CsAcSe2 (space group P6_3/mmc, #194) (-0.8% (11-20) biaxial strain) was studied in TPSS, where its atomic volume equals 38.7 Å^3/atom.
Within PBEsol, TaGe2 (space group Fddd) (remark: without LO-TO splitting) is found to have an ω_max(Γ) of 268 1/cm.
Within mBEEF, ilmenite-type MgGeO3 (space group R-3) (-2% uniaxial strain along [0001]) (remark: doubtful: the differences between the cells may be largely numerical noise or rounding) is found to have an E_strain of 3.273 meV/atom and a tension-positive uniaxial stress of -5.512 GPa.
CsRhTe2 (space group R-3m, #166) was studied in HSE06, where its lowest optical phonon frequency at Γ (imaginary shown as negative) equals 50.67 1/cm.
LuScAsTe (space group R3m, #160) was studied in OFR2, where its D(E) averaged from about 0.2 eV below to about 0.2 eV above EF equals 0.491 states/eV per atom and its average electron speed at the Fermi level equals 3.841 10⁵ m/s.
Y3Te2Se (space group P-3m1, #164) was studied in HSE06, where its lowest optical phonon frequency at Γ (imaginary shown as negative) equals 86.94 1/cm.
Ba2AuSb (space group R-3m) was studied in PBEsol, where its atomic volume equals 33.4 Å^3/atom.
ordered Sc0.5In0.25Al0.25N (space group R3m, #160) was studied in PET-OMat-S (machine-learned potential), where its elastic stiffness constant C44 equals 102.2 GPa, its Poisson's ratio νH in the Hill approximation equals 0.250, its aggregate compressional wave velocity VP equals 8.038 km/s, its isotropic aggregate VS equals 4.641 km/s and its Debye temperature ΘD from the average sound velocity equals 687.1 K.
Within r²SCAN, ordered Hf0.25Ti0.75C (space group Cmmm, #65) is found to have an electrical resistivity at 300 K of 14.0 uOhm cm.
Hg2Mg3S2Te3 (space group Imm2) was studied in HISS, where its calculated smallest direct gap equals 1.444 eV and its direction-averaged hole mass mh (harmonic mean) equals 0.372 m0.
Sc6PdAuIn4 (space group I4/mmm) was studied in HSE06, where its formation energy per atom equals -0.66 eV per atom.
PbMgS2 (space group R-3m, #166) was studied in PBEsol (remark: doubtful), where its static εr equals 38.7.
Within HSE06, TaNbMoMn (space group Imm2, #44) is found to have a D(E) averaged from about 0.4 eV below to about 0.4 eV above EF of 0.606 states/eV per atom.
TiTaMo2 (space group F-43m, #216) was studied in PET-OMAD-S (machine-learned potential), where its atomic volume equals 15.8 Å^3/atom.
Within r²SCAN, ordered CaS0.75Se0.25 (space group P4/mmm, #123) (at 1.5 GPa) is found to have a calculated smallest direct gap of 2.612 eV.
Within BEEF-vdW, CsCl-type RhIn (-2% (001) biaxial strain) is found to have a D(E) averaged from about 0.2 eV below to about 0.2 eV above EF of 0.385 states/eV per atom, an average electron speed at the Fermi level of 5.917 10⁵ m/s and an average in-plane stress (tensile positive) of 0.025 GPa.
Within r²SCAN, Zr2AuAs4 (space group P-4m2, #115) (fixed Zr2CuAs4 cell) is found to have an average nearest-neighbor distance of 2.638 Å and an average nearest-neighbor distance at the 4-coordinate Au site of 2.522 Å.
RuIrO4 (space group Cmmm) was studied in PBEsol, where its formation energy per atom equals -1.01 eV per atom.
Within HSE06, BePbGe2P4 (space group I-4) (on the lattice of BeCdGe2P4) is found to have a D(E) averaged from about 0.2 eV below to about 0.2 eV above EF of 0.401 states/eV per atom.
NbOCl2Br (space group C2/m) (at 4 GPa) was studied in r²SCAN+D3(BJ), where its lowest optical phonon frequency at Γ (imaginary shown as negative) equals -69.42 1/cm.
Within r²SCAN+rVV10, K4CdP2 (space group R-3m, #166) is found to have a formation energy per atom of -0.45 eV per atom.
Ti2PdPtZn2In2 (space group P-4m2) was studied in LDA, where its atomic volume equals 15.6 Å^3/atom.
In4AlP5 (space group Imm2) was studied in r²SCAN, where its formation energy per atom equals -0.44 eV per atom.
ordered WGe0.5Si1.5 (space group P4mm, #99) was studied in r²SCAN, where its ab-plane electron-phonon resistivity at 300 K equals 15.10 uOhm cm, its phonon contribution to the c-axis resistivity at 300 K equals 10.21 uOhm cm, its electron-phonon coupling parameter equals 0.093 and its mean free path le of conduction electrons at 300 K equals 40.97 nm.